DFT results

Q: What does r2SCAN give for Ni3Pd [Fm-3m] (at 7.5 GPa)?
A: The volume is 11.4 Å³/atom.